Computed values

- ZrSn2S6 (C2/m), -2.25% biaxial strain in the (001) plane: rev-vdW-DF2 average volume per atom 22.3 Å³ per atom
- AlGaNSb (#156): MACE-MPA-0 (machine-learned potential) heat of formation -0.38 eV/atom
- Cu2SnSiO4 (P-3m1): PBE heat of formation -0.87 eV/atom
- hafnium titanium niobium nitride (HfTiNbN$_3$) (#156): LDA density of states within about 0.2 eV of the Fermi energy 0.374 states/eV per atom